When orthorhombic ordered PbZr$_{0.5}$Ti$_{0.5}$O$_3$ (Pmm2) ((001) biaxial strain, ε = +0.8%) is calculated with WC (remark: doubtful), the conduction-band effective mass is 0.97 m_e. We ran DFT-LDA on Al5InSb4As2 (Cm) and found that its conduction-band effective mass is 0.14 m_e. We ran DFT-LDA on Ba2YTaO6 (P4/mmm) and found that its conduction-band effective mass is 0.57 m_e. When 4H-silicon carbide (P6$_3$mc) (ε = +2.4% along [1$\bar{1}$00], all other strain components zero) is calculated with DFT-LDA (remark: doubtful: the result may have an error that comes from the set-up or the analysis), the conduction-band effective mass is 0.34 m_e. As measured, unstrained SiC (4H, P63mc) has an electron mass of 0.4 m_e (per valley with 3 valleys, used for Richardson constant on (0001)). We ran DFT (PBEsol) on Ca2TiSnO6 (Pmm2) (at 8 GPa) (remark: doubtful) and found that its conduction-band effective mass is 1.24 m_e. We ran DFT-LDA on Ga2AlP3 (P3m1) and found that its conduction-band effective mass is 0.35 m_e. We ran BLYP on BaSrTi2O6 (Fm-3m) and found that its conduction-band effective mass is 0.57 m_e. When ScGaAlN3 (Cc) is calculated with vdW-DF2, the conduction-band effective mass is 0.76 m_e. We ran WC on tetragonal ordered Hf$_{0.5}$Zr$_{0.5}$O$_2$ (P$\bar{4}$m2) (uniaxially strained by +2% along [001]) and found that its conduction-band effective mass is 0.92 m_e. When In<sub>4</sub>GaAlP<sub>6</sub> (Cm) is calculated with DFT (PBE), the conduction-band effective mass is 0.10 m_e. When orthorhombic PbAs$_2$S$_4$ (Pnma) (pressure: 2 GPa) is calculated with DFT (PBE), the conduction-band effective mass is 0.25 m_e. We ran SCAN on trigonal HfSi$_5$C$_6$ (P3m1) and found that its conduction-band effective mass is 0.99 m_e. When monoclinic ordered Sn$_{0.1}$Ge$_{0.1}$Si$_{0.8}$C (Pm) (+3.6% shear deformation between [001] and [010]) is calculated with GFN1-xTB (tight binding), the conduction-band effective mass is 0.51 m_e. When orthorhombic ordered YSc$_{0.5}$Al$_{0.5}$N$_2$ (Pmm2) is calculated with DFT (PBE), the conduction-band effective mass is 0.45 m_e. When monoclinic ordered Hf$_{0.5}$Zr$_{0.5}$SnSe$_4$ (C2) ((010) biaxial strain, ε = -1%) is calculated with DFT (PBEsol), the conduction-band effective mass is 0.61 m_e. When 10H-zinc sulfide is calculated with DFT (PBEsol), the conduction-band effective mass is 0.17 m_e. As measured, ZnS (phase not stated) has an electron mass of 0.28 m_e (at Γ). We ran r2SCAN meta-GGA on orthorhombic lanthanum dititanate (Cmc2$_1$) and found that its conduction-band effective mass is 1.56 m_e. We ran DFT (PBE) on hexagonal WO3 (P6/mmm) (+0.5% uniaxial strain along [11-20]) and found that its conduction-band effective mass is 0.26 m_e. In the lab, unstrained WO3 (P21/c) shows an electron mass of 0.9 m_e (298 K, approximate value). When hexagonal silica (P6$_2$22) ((10$\bar{1}$0) biaxial strain, ε = -3%) is calculated with DFT (PBEsol), the conduction-band effective mass is 0.53 m_e. Experimentally, SiO2 (amorphous) has an electron mass of 0.5 m_e (film, tunnelling effective mass, thermally grown thin oxide, Fowler-Nordheim tunnelling). When Y2AlBN4 (Cm) (at 10 GPa) is calculated with r2SCAN meta-GGA, the conduction-band effective mass is 0.45 m_e. We ran DFT (PBE) on orthorhombic InSc$_2$N$_3$ (Immm) (ε = -3.6% along [100], all other strain components zero) and found that its conduction-band effective mass is 0.40 m_e. When Na3LiS4 (P-3m1) (+2.4% biaxial strain in the (0001) plane) is calculated with DFT-LDA, the conduction-band effective mass is 0.90 m_e. We ran revTPSS on rhombohedral ordered InGa$_{0.5}$Al$_{0.5}$O$_3$ (R3) and found that its conduction-band effective mass is 0.22 m_e. When tetragonal ordered Ba$_{0.5}$Sr$_{0.5}$Hf$_{0.5}$Ti$_{0.5}$O$_3$ (P4/nmm) ((001) biaxial strain, ε = -2.25%) is calculated with r2SCAN meta-GGA (remark: doubtful), the conduction-band effective mass is 0.69 m_e. When monoclinic HgMn$_3$S$_3$Se (Pm) is calculated with DFT (PBE) (remark: doubtful), the conduction-band effective mass is 0.88 m_e. When monoclinic ordered PbS$_{0.5}$Se$_{0.5}$ (P2$_1$/m) (uniaxially strained by -1.2% along [001]) is calculated with DFT (PBE), the conduction-band effective mass is 0.14 m_e. We ran r2SCAN meta-GGA on MgLu2TiO6 (P4/mmm) (remark: doubtful) and found that its conduction-band effective mass is 0.60 m_e. When Al2Te3 (R3) (+1.5% shear strain between [1-100] and [0001]) is calculated with DFT-LDA (remark: doubtful), the conduction-band effective mass is 0.29 m_e. When rhombohedral alumina (R$\bar{3}$) (uniaxially strained by +1% along [0001]) is calculated with PBE+D3(BJ), the conduction-band effective mass is 0.39 m_e. We ran DFT (PBE) on orthorhombic ordered CsPbBr$_{1.5}$I$_{1.5}$ (Pmmm) and found that its conduction-band effective mass is 0.15 m_e. When Ti2SnGeO8 (Cmm2) is calculated with TPSS, the conduction-band effective mass is 1.45 m_e. When a nanosheet of bismuth telluride is calculated with SCAN, the conduction-band effective mass is 0.11 m_e.